Simulation summary

BEEF-vdW predicts that VMoSi2Ge2 (space group Aem2) has an E_form of -0.23 eV per atom.